First-principles data

orthorhombic FeSeO$_4$ (ferrous selenate) [Cmcm]; DFT-PBEsol (remark: not the ground state; doubtful); energy of formation: -0.91 eV per atom